Q: What does RPBE//r2SCAN+rVV10 give for the etch step (*O)3SiF + HF(g) → (*O)2SiF2 + *OH (HF breaking the Si-O back bond, with a neighbouring group of the surface as the proton's relay) on amorphous SiO2 surface with 1.4 free OH/nm² (reacting Si: initial d(Si-F) = 1.58 Å, d(Si-O) = 1.63, 1.63, 1.65 Å, 1.63 Å bond broken, 1.45 nm² supercell) (remark: not checked against measurements; one patch of a glass that a learned potential made; one site of one small amorphous model; the surface is metastable, as it has a lower form)?
A: The adsorption energy before reaction (negative if bound) is -0.31 eV and the reaction energy (from the separated reactants to the product, at the best site found) is -1.53 eV.

Task: estimate the r2SCAN result for antisite P on the In sublattice next to substitutional Be on the In site in zinc-blende indium(III) phosphide (charge +1, Cs symmetry, atom: the defect's Be, with 4 P as neighbours) (remark: further local modes may be missing; the cell may be too small).
Answer: on-site force constant (stiffest axis, with all other atoms held) 7.38 eV/Å², on-site force constant (middle axis, with all other atoms held) 6.05 eV/Å² and on-site force constant (softest axis, with all other atoms held) 2.27 eV/Å²

Task: estimate the PBE0-D3(BJ)/SMD//B3LYP-D4 result for the aqueous oxidation of the Ge-Ge bond of Ge(OH)3-GeH3 (a cluster model of germanium) by H2O2 with HF (3 further explicit waters, etchant at 1 mol/L, its parts already together, an alternative to the lowest path found, multistep oxidation) (remark: this method missed its lab check; rough, as a constrained structure stands in for a saddle; ωB97M-V's barriers for Ge and SiGe are far above those from measured etch rates).
Answer: Gibbs energy barrier at 25 °C (largest rise from the reactants or any minimum reached first) 109.6 kJ/mol

Q: What does RPBE//rev-vdW-DF2 give for the reaction Ir(acac)(CO)2* + O* → Ir(acac)(CO)* + CO2* on Ir(111) precovered with 7.4 O per nm² (1.61 nm² cell, acac: acetylacetonate) (remark: the clean surface's value is doubtful; the barrier may be too low, as DFT didn't follow the whole path; the clean surface's cell may differ in width)?
A: The energy of the transition state less that on the clean surface, both relative to the gas is 1.58 eV.

Task: estimate the HSE06 result for substitutional Cd on the Ge site in Ge4SeS3 (space group No. 2) (chemically ordered alloy, 2i position bonded to 3 sulfur atoms at 2.44 Å on average, referenced to the pure elemental phases) (remark: not checked against measurements).
Answer: formation energy with Fermi level in mid gap -0.38 eV, most stable charge with Fermi level in mid gap 0.00 e, formation energy with Fermi level at valence band top (charge 0) -0.38 eV and formation energy with Fermi level at valence band top (charge -2) 2.20 eV

Q: What does LAK on r2SCAN geometries give for Be-substituted 4H-SiC (P63mc, 6.25% of C atoms replaced, dopant density 3.0×10²¹ cm⁻³) (charge-neutral periodic doping, quasicubic site bonded to 4 silicon atoms, cell fixed to the undoped r2SCAN lattice, dopant site symmetry 3m, no spin-orbit interaction) (remark: not checked against measurements; another form is close in energy, and other methods may prefer it; the valence band edge is ill-defined)?
A: The calculated mean energy of the minority-spin Be p level in the gap (above the valence band edge) is 0.73 eV, the calculated bottom of the minority-spin Be p level in the gap (above the valence band edge) is 0.21 eV, the calculated top of the minority-spin Be p level in the gap (above the valence band edge) is 0.97 eV, the filling of the minority-spin Be p level in the gap is 100 % and the share on Be of the minority-spin Be p level in the gap is 29 %.

Task: estimate the DD-r2SCAN result for interstitial H in cubic BAs (space group F-43m) (net spin 1 μB at charge 0 and 0 μB at charge -1, in a metastable form at charge 0) (remark: such values missed their lab check).
Answer: relaxation energy (charge 0, from the geometry of charge -1) 0.22 eV, Huang Rhys factor (charge 0, from the geometry of charge -1) 7.9, effective phonon energy (charge 0, along the 0/-1 configuration coordinate) 28 meV, relaxation energy (charge -1, from the geometry of charge 0) 0.46 eV, Huang Rhys factor (charge -1, from the geometry of charge 0) 13 and effective phonon energy (charge -1, along the 0/-1 configuration coordinate) 35 meV

Task: estimate the DD-PBE0 on HSE06 geometries result for the H interstitial next to substitutional N on the O site in hexagonal lanthana (charge -1, spin 1/2, on the O site with 6 La at a mean 2.73 Å, about C3v symmetry, nucleus: La with 6 O at 2.36 to 2.78 Å, 1 H at 2.38 Å and 1 N at 2.83 Å, 2.38 Å from the atom with the most spin, mean of 3 alike) (remark: this charge is never the stable one).
Answer: net spin on the atom (in its Voronoi cell) 0.061 electrons

Task: estimate the r2SCAN on r2SCAN+rVV10 geometries result for the reaction Nb-O + H2 → Nb-H + H-O of one molecule with one Nb-O bond in glassy Nb2O5 (attack at the Nb of one NbO6 unit, 1.86 Å bond taken as typical, leaving O shared by 2 Nb with a bridging angle of 145°) (remark: not checked against measurements; a learned potential made the glass; the search is unsure in glasses with a metal).
Answer: energy of the molecule beside the bond before it reacts (relative to the free gas and the empty glass) 0.20 eV

Task: estimate the harmonic transition-state theory on rev-vdW-DF2 result for the CH2C(C)CH2* → CH2C(C)CH* + H* step on Al-terminated D0₂₃-ZrAl3(110) (remark: this method missed its lab check on barriers).
Answer: log10 of the forward rate constant in s⁻¹ (200 °C) 0.3, log10 of the forward rate constant in s⁻¹ (300 °C) 2.5, log10 of the forward rate constant in s⁻¹ (400 °C) 4.1 and log10 of the backward rate constant in s⁻¹ (300 °C, per site at unit coverages) 2.1

Task: estimate the HSE06 on r2SCAN geometries result for a Ga atom (bonded to 4 O; 2.96 Å from the defect) at an O vacancy (charge +2; the missing O was bonded to 1 Ga and 3 Zn; nearest metals Zn at 2.0 Å, Zn at 2.5 Å, Zn at 2.8 Å, Zn at 2.8 Å and Ga at 3.0 Å) in In-Ga-Zn oxide (amorphous, 1:3:6 metal atomic ratio) (remark: such values missed their lab check; a learned potential made the glass; includes a lasting rearrangement of the glass).
Answer: quadrupole coupling C_Q of ⁷¹Ga -14.1 MHz

Q: What does r2SCAN on HSE06 geometries give for substitutional Mg on the Al site next to substitutional Mg on the Al site in wurtzite aluminum nitride (charge 0, spin 1, about Cs symmetry, nucleus: Al with 4 N at 1.87 to 1.91 Å, 4.43 Å from the atom with the most spin, mean of 2 alike) (remark: the isotropic part lacks core polarization)?
A: The isotropic ²⁷Al hyperfine coupling a is -11.1 MHz and the axial ²⁷Al hyperfine coupling b (A∥ = a + 2b) is 0.42 MHz.

Q: What does rev-vdW-DF2 give for decomposition of adsorbed CHCHCHC to adsorbed CHCHCH and adsorbed atomic carbon on the Rh(100) surface (remark: not checked against measurements)?
A: The reaction energy (each species adsorbed separately) is -0.59 eV.

Q: What does ωB97M(2) with measured sublimation enthalpies give for the reaction Ru(acac)3(g) + 7/3 BH3(g) → Ru(s) + 7/3 BH2OC(CH3)(CHC(CH3)(O))(g) + 4/3 C2H4(g) + 2/3 CO2(g) + 5/6 H2(g) (acac: acetylacetonate) (remark: the same calculation in ωB97M-V missed its lab check)?
A: The reaction enthalpy at 298 K is -4.18 eV.

Q: What does RPBE on PBEsol geometries give for the N interstitial at a ⟨100⟩ edge dislocation in tungsten (W) (space group No. 229) (b = ⟨100⟩, ξ ∥ ⟨011⟩, (011) glide plane, defect repeated periodically every 8.9 Å along the line) (remark: the same calculation in r2SCAN missed its lab check)?
A: The binding energy to the dislocation (positive if they attract) is 3.15 eV.

Q: What does rev-vdW-DF2 give for SiH2I2* dissociation into SiHI2* and H* on Si-terminated TaSi2(10-12) with 15.7 preadsorbed F atoms per nm² (slab area 1.53 × 10⁻¹⁴ cm² per cell) (remark: this method missed its lab check on clean surfaces' barriers; the surface itself rearranges; it may split as it lands; the layer has a lower arrangement that the search missed; the layer rearranges into a lower form than its reference; the search may have missed a lower arrangement of the layer; may include a further rebuilding of the surface)?
A: The activation barrier from the adsorbed reactant is 1.18 eV.

Q: What does PBEsol ΔSCF on HSE06 geometries give for a Si atom (bonded to 1 O at 1.67 Å, 2 N at 1.73 to 1.77 Å and 1 Si at 2.36 Å; 1.3 Å from the defect's centre; 1.1 Å into the amorphous Si2N2O from the interface) at an O vacancy (charge 0; 0.5 Å into the amorphous Si2N2O from the interface) in a stack of Si2N2O on Si(001) (remark: atoms' shifts narrowly missed their lab check; one small model of the interface; the frozen core made Si's shifts 12% too large in test molecules; includes this model's interface dipole)?
A: The core-level Si 2p binding-energy shift (relative to the mean line inside the Si without the defect) is 2.10 eV, the initial-state part of the Si 2p shift (relative to the mean line inside the Si without the defect) is 1.14 eV and the final-state (screening) part of the Si 2p shift (relative to the mean line inside the Si without the defect) is 0.96 eV.

Task: estimate the LAK on r2SCAN geometries result for an In atom (bonded to 5 O; 3.74 Å from the defect) at interstitial H (charge -1; as H on metal; nearest metals Zn at 1.6 Å, In at 1.9 Å, In at 2.8 Å, Ga at 3.1 Å and In at 3.4 Å) in amorphous In-Ga-Zn oxide (In:Ga:Zn = 3:2:1) (remark: such values missed their lab check, which had only other elements; a learned potential made the glass; usually not the lowest form at this charge; includes a lasting rearrangement of the glass; the sign means little, as η is near 1).
Answer: quadrupole coupling C_Q of ¹¹⁵In -137 MHz

Task: estimate the r2SCAN ΔSCF on r2SCAN+rVV10 geometries result for a Si atom (bonded to 2 H, and to O and Al of the surface) of intact adsorbed SiH2 on bare α-Al2O3(0001) (coverage 0.73 per nm²) (remark: its lab check passed, but had no case like this; at best metastable, as a reacted form is lower).
Answer: core-level Si 2p3/2 binding energy (from the vacuum level of the adsorbate-free surface, calibrated to one measured line) 105.36 eV

Task: estimate the r2SCAN result for an isolated 0.8 nm thick (100) slab of copper dialuminide (CuAl2) (space group No. 140) (8 atomic planes, both surfaces truncated at the Al plane 1.09 Å above the next Al plane, ordered array of 3.5 N adatoms per nm² on the upper surface) (remark: partly reconstructed from the ideal cut).
Answer: relaxed interlayer spacing (layers 1 and 2 from the top) 0.956 Å, relaxed interlayer spacing (layers 2 and 3 from the top) 1.249 Å and relaxed interlayer spacing (layers 3 and 4 from the top) 0.734 Å

Task: estimate the TASK on r2SCAN geometries result for SiGe (F-43m) with Zn on 3.12% of the Si sites (7.3×10²⁰ cm⁻³) (ordered alloy, periodic array of neutral dopants, at the undoped r2SCAN lattice, no spin-orbit coupling) (remark: not checked against measurements; the band is ill-defined at some k-points).
Answer: spectral weight kept by the unfolded band (at the Fermi surface) 64 %, share of the band on Zn (at the Fermi surface) 9.0 % and share of the band on the replaced atom before doping (at the Fermi surface) 1.2 %

Q: What does rev-vdW-DF2//r2SCAN+rVV10 give for H-passivated Si(110) slab, one H per top Si atom, with 3.2 HCl per square nanometre adsorbed on it (periodic surface cell, 1.25 nm² in area) (remark: a rebuilt layer, which a real surface needn't reach; r2SCAN+rVV10 missed its lab check on level shifts)?
A: The shift of the vacuum level from the unmodified surface (against the potential deep in the slab) is 0.55 eV.

Task: estimate the r2SCAN + one-dimensional multiphonon theory with HSE06 coupling result for Ge on Ti's site in anatase TiO2 (space group I41/amd) (net spin 1 μB at charge +1 and 0 μB at charge 0) (remark: one charge would lose its carrier to a band; the host also self-traps holes; from an extrapolated curve; such values missed their lab check badly, and real capture can be far faster).
Answer: direct multiphonon capture cross-section at 300 K (hole capture at charge 0) 3.4e-17 cm²

Task: estimate the HSE06 on r2SCAN geometries result for an O atom (bonded to 4 Zn; 3.52 Å from the defect) at an O vacancy holding one H (charge -1; as H on metal; the missing O was bonded to 4 Zn; nearest metals Zn at 1.6 Å, Zn at 1.8 Å, Zn at 1.8 Å, Zn at 2.5 Å and Zn at 3.4 Å) in non-crystalline Ga-Zn oxide of metal composition Ga:Zn = 1:5 (remark: such values missed their lab check; a learned potential made the glass; metals trap two of the electrons, and in HSE06 such forms are almost never as stable as charge +1).
Answer: quadrupole coupling C_Q of ¹⁷O 2.47 MHz

Q: What does transition-state theory on HSE06-D3(BJ)//r2SCAN+rVV10 with a CCSD(T) cluster correction give for the etch step (*N)3Si(NH2) + HF(g) → (*N)2SiF(NH2) + *NH (HF breaking the Si-N back bond) on β-Si3N4(10-10) with a mixed termination of 4.5 NH2 nm⁻² and 4.5 NH nm⁻² (simulation box with 1.32 nm² in-plane area) (remark: r2SCAN+rVV10 missed its lab check on barriers; a higher saddle may lie on the way)?
A: The log10 of the rate of crossing the barrier in s⁻¹ (from the gas at 1 Torr, per free site, 250 °C) is -8.8, the log10 of the rate of crossing the barrier in s⁻¹ (from the gas at 1 Torr, per free site, 600 °C) is -4.2, the log10 of the rate constant of crossing the barrier in s⁻¹ (from the adsorbed state, 25 °C) is -20.6, the log10 of the rate constant of crossing the barrier in s⁻¹ (from the adsorbed state, 250 °C) is -6.2 and the log10 of the rate constant of crossing the barrier in s⁻¹ (from the adsorbed state, 600 °C) is 1.4.

Q: What does HSE06-D3(BJ)//r2SCAN+rVV10 give for the reaction Pd* + 2 Cl* + 2 N2H4(g) → Pd vacancy + PdCl2(N2H4)2(g) at a top Pd atom (originally bonded to 4 Cl) on α-PdCl2(110) (periodic surface cell, 1.55 nm² in area) (remark: not checked against measurements)?
A: The overall reaction energy per atom removed is 1.60 eV.

Task: estimate the PBEsol at r2SCAN's lattice result for the H interstitial next to the H interstitial in hafnia (HfO2) (space group No. 29) (charge -2, C1 symmetry, local vibrational mode: the highest of 6).
Answer: harmonic wavenumber (96-site cell, one k-point) 1661 cm-1

Q: What does HSE06 give for V_N + O near the Al2O3/Al0.25Ga0.75N(0001) interface (1.5 Å inside Al0.25Ga0.75N from interface 1, Al2O3/Al0.25Ga0.75N on the (0001) Ga face) (remark: one site in one model; this method missed its lab check)?
A: The isotropic Ga-69 hyperfine coupling of the atom with the most spin (charge state 0) is 2155.7 MHz.

Task: estimate the r2SCAN result for an In atom (bonded to 5 O and 1 H; to 5 O without the defect; 2.13 Å from the defect) at an O vacancy holding one H (charge -1; as H on metal; the missing O was bonded to 3 In and 1 Ga; nearest metals In at 1.8 Å, Ga at 1.9 Å, In at 2.4 Å, In at 2.8 Å and In at 3.4 Å) in In-Ga-Zn oxide (amorphous, 10:1:1 metal atomic ratio) (remark: not checked against measurements; a learned potential made the glass; it may ionize in a larger cell; metals trap two of the electrons, and in HSE06 such forms are almost never as stable as charge +1; without the cell's charged background, about 0.2 eV higher per unit of positive charge; with the core hole its sign may differ).
Answer: initial-state In 1s binding-energy shift (relative to its element's mean in the defect-free film) 0.37 eV and initial-state In 1s binding-energy shift (relative to the same atom without the defect) -0.03 eV

Task: estimate the RPBE on r2SCAN geometries result for K diffusion via vacancies in ruthenium monosilicide (RuSi) (space group No. 221) (Ru-site species + V_Ru pair, chemical-potential range cut off by elemental precipitation or spontaneous vacancies, stability against other compounds not imposed) (remark: the same calculation in r2SCAN missed its lab check; may not be converged with the cell's size; an upper bound; diffusion in real samples may be far faster).
Answer: activation energy of diffusion with equilibrium vacancies (Ru-rich) 3.70 eV and activation energy of diffusion with equilibrium vacancies (Si-rich) 3.23 eV

Task: estimate the r2SCAN on r2SCAN+rVV10 geometries result for a surface Cu atom (bonded to 9 Cu, and to Sb of the adsorbate; level with the adsorbate-free surface's top heavy atom) beside reacted SbH3 (split into H2Sb (on Cu) and H (on Cu)) on clean (111) surface of copper (at a coverage of 1.14/nm²) (remark: other products may be lower).
Answer: Bader charge of Cu (ground state) -0.08 e and Bader charge of Cu (with the core hole, counting its charge) 0.43 e

Q: What does r2SCAN give for substitutional Mn on the N site in diniobium nitride (Nb2N) (space group No. 162) (most favorable crystallographically distinct site) (remark: not checked against measurements)?
A: The solution energy (against bulk Mn and N2) is 6.71 eV.